{"formula": "RuCoIrNiSi8", "sg": "Pmm2", "xc": "PET-OMat-S (machine-learned potential)", "remark": "doubtful: the cell and its end members may not have kept one structure", "ΔH_mix relative to RuCo2NiSi8 (Pmmm) and RuIr2NiSi8 (Pmmm) [meV atom⁻¹]": 3.677}
{"formula": "rhombohedral Ag2ClBr", "sg": "R-3m", "case": "neutral Br-site vacancy, biaxial ε_∥ = -1.5% in (0001) ({111} in cubic indices), 28 atoms/cell", "xc": "GFN1-xTB (tight binding)", "calculated maximum gap around the Fermi energy [eV]": 1.331, "calculated electronic gap between occupied and empty levels [eV]": 0.000}
{"formula": "orthorhombic In4PAs3", "sg": "Amm2", "xc": "SevenNet-l3i5 (machine-learned potential)", "G_H [GPa]": 23.77, "Hill-averaged Young's modulus [GPa]": 61.50, "isotropic Poisson ratio (VRH)": 0.293, "estimated Vickers hardness (empirical correlation) [GPa]": 3.590, "polycrystalline longitudinal elastic wave velocity v_l [km s⁻¹]": 3.977, "aggregate shear-wave velocity V_S [km s⁻¹]": 2.150}
{"formula": "L12 MnPt3 (111) surface", "sg": "Pm-3m", "case": "film 11.2 angstroms in thickness", "xc": "PW91", "E_vac − E_F [eV]": 5.2}
{"formula": "TiSSe", "case": "neutral Se-site vacancy in a sheet, 36 atoms per supercell", "xc": "HSE06 hybrid DFT", "remark": "doubtful", "electron affinity (EA) [eV]": 5.1}
{"formula": "orthorhombic Ag2CuSn", "sg": "Pmn2_1", "xc": "PET-MAD-S 1.6 (machine-learned potential)", "remark": "without LO-TO splitting", "highest phonon wavenumber at q = 0 (without LO–TO splitting) [cm⁻¹]": 170}
{"formula": "hexagonal InGaSe2", "sg": "P6_3mc", "xc": "r2SCAN+D4", "harmonic average of the effective mass of holes over crystal directions [m₀]": 0.266}
{"formula": "B11 TiAg (110) surface", "sg": "P4/nmm", "case": "film 8.1 angstroms in thickness", "xc": "GGA-PBEsol", "surface energy γ [J m⁻²]": 1.9}
{"formula": "orthorhombic NiSi (010) surface", "sg": "Pmmn", "case": "film 16.3 angstroms in thickness", "experiment": "NiSi (Pnma): work function 4.84 eV", "xc": "GGA-PBEsol", "E_vac − E_F [eV]": 4.9}
{"formula": "rhombohedral InAlNSb", "sg": "R3m", "case": "neutral Al antisite on the Sb site, 28-atom supercell, referenced to the pure elements", "xc": "GGA-PBEsol", "remark": "doubtful: it includes the strain energy of another functional's geometry", "formation energy [eV]": 0.2}
{"formula": "tetragonal TiCo2Al", "sg": "P4/mmm", "xc": "GGA-PBEsol", "a [Å]": 2.923, "c lattice constant [Å]": 5.602, "mass per unit volume [g/cm³]": 6.684, "mean nearest-neighbor separation [Å]": 2.494, "min. internuclear distance [Å]": 2.491}
{"formula": "BiCu", "sg": "P63/mmc", "case": "neutral Bi vacancy, 32-atom cell", "xc": "r2SCAN meta-GGA", "average outward displacement of the defect's nearest neighbors [Å]": 0.053, "greatest distance moved by any host atom [Å]": 0.112}
{"formula": "tetragonal CrSi2 (110) surface", "sg": "I4/mmm", "case": "film 8.6 angstroms in thickness", "experiment": "CrSi2 (C40, P6222): work function 3.9 eV", "xc": "GGA-PBE", "remark": "doubtful", "E_vac − E_F [eV]": 4.3}
{"formula": "Pb4TeS2Se", "sg": "Pmmm", "xc": "WC", "remark": "doubtful: it includes the strain energy of another functional's geometry", "ΔH_mix relative to Pb4S3Se (Pmmm) and Pb4Te3Se (Pmmm) [meV atom⁻¹]": 42.22}
{"formula": "orthorhombic CoNi2Si4Ge2", "sg": "Imm2", "xc": "MACE-MPA-0 (machine-learned potential)", "G_H [GPa]": 48.33, "Hill-averaged Young's modulus [GPa]": 130.7, "maximum zone-centre phonon frequency ω_max of the modelled cell [cm⁻¹]": 339.7, "ΔH_mix relative to CoNi2Si6 (Immm) and CoNi2Ge6 (Immm) [meV atom⁻¹]": 29.14, "isotropic Poisson ratio (VRH)": 0.352, "polycrystalline longitudinal elastic wave velocity v_l [km s⁻¹]": 6.102}
{"formula": "hexagonal close-packed Ru (10-10) surface", "case": "film 4.7 angstroms in thickness", "experiment": "work function 4.6 eV (single crystal, (10-10) face, recommended from several methods)", "xc": "GGA-PBE", "E_vac − E_F [eV]": 4.8}
{"formula": "HfZrTi2O8", "sg": "I-4", "case": "neutral O vacancy (site 2 of 2), 24-atom cell, from the pure elements", "xc": "GGA-PBE", "formation energy [eV]": 5.5}
{"formula": "trigonal Mo4S3Se5", "sg": "P3m1", "case": "P-for-S substitution (site 3 of 3), 1-in-9 replacement", "xc": "PBE+D3(BJ)", "a [Å]": 3.234, "c lattice constant [Å]": 24.65, "average distance from the dopant site to its 3 nearest neighbors [Å]": 2.441, "per-atom volume change ΔV/V_0 [%]": -0.786}
{"formula": "Sc2InN3", "sg": "Immm", "case": "(001) surface, 9.7 Å film", "xc": "GGA-PBE", "surface energy γ [J m⁻²]": 2.4}
{"formula": "Bi5SbTe9", "case": "neutral Bi antisite on the Te site (site 7 of 9) in a sheet, 30 atoms per supercell", "xc": "GGA-PBEsol", "calculated maximum gap around the Fermi energy [eV]": 0.723, "calculated electronic gap between occupied and empty levels [eV]": 0.000}
{"formula": "tetragonal Co2FeAl", "sg": "P4/mmm", "xc": "GGA-PBE", "a [Å]": 2.862, "c lattice constant [Å]": 5.680}
{"formula": "fcc Al (110) surface", "case": "film 7.1 angstroms in thickness", "experiment": "bulk Al (Fm-3m): band gap 0 eV (a metal, no gap)", "xc": "PBE+D3(BJ)", "calculated VBM–CBM gap [eV]": 0.0}
{"formula": "B2 ScAl", "case": "Hf-for-Sc substitution, 1-in-16 replacement", "xc": "r2SCAN meta-GGA", "energy of substitution [eV]": 0.5}
{"formula": "monoclinic Ge2SiN4", "sg": "Pm", "case": "O-for-N substitution (site 2 of 8), 12.5% O substitution", "xc": "DFT-LDA", "total spin moment per cell [μB]": 0.984, "maximum local spin moment [μB]": 0.559}
{"formula": "fcc Pb", "experiment": "band gap 0 eV (a metal, no gap)", "xc": "PW91", "calculated VBM–CBM gap [eV]": 0.0}
{"formula": "Cd3Al2SnO8", "sg": "Cm", "xc": "MACE-MPA-0 (machine-learned potential)", "enthalpy of formation [eV per atom]": -2.0}
{"formula": "monoclinic Hf2Sn2Se3S5", "sg": "Cm", "xc": "PBE+D3(BJ)", "a [Å]": 13.03, "b-axis lattice constant [Å]": 7.352, "c lattice constant [Å]": 5.877, "mass per unit volume [g/cm³]": 5.857, "mean nearest-neighbor separation [Å]": 2.582, "β (conventional cell) [deg]": 92.48}
{"formula": "monoclinic LaYTa2O8", "sg": "C2", "case": "neutral Cu at an interstitial site, 24 atoms per supercell", "xc": "GGA-PBEsol", "total spin moment per cell [μB]": 0.998, "maximum local spin moment [μB]": 0.058}
{"formula": "sinoite (Si2N2O)", "case": "S-for-N substitution, 1-in-16 replacement", "xc": "PET-OMat-S+D3(BJ) (machine-learned potential)", "energy of substitution [eV]": 3.5}
{"formula": "monoclinic In4Se3S", "sg": "Pm", "case": "ultrathin sheet, 1 layer thick", "xc": "PBEsol+D3(BJ)", "remark": "doubtful", "harmonic average of the effective mass of holes over crystal directions [m₀]": 3.073}
{"formula": "trigonal Si2CGe (11-20) surface", "sg": "P3m1", "case": "film 5.2 angstroms in thickness", "xc": "GGA-PBE", "mean nearest-neighbor separation [Å]": 1.997, "distance between the top and bottom atomic planes of the slab [Å]": 4.643, "min. internuclear distance [Å]": 1.795}
{"formula": "trigonal TiNb2Mo2N5", "sg": "P3m1", "case": "neutral Ti antisite on the Mo site (site 1 of 2), 40 atoms per supercell", "xc": "r2SCAN meta-GGA", "density of electronic states g(E) within roughly 0.4 eV on either side of the Fermi level [states/eV per atom]": 0.294}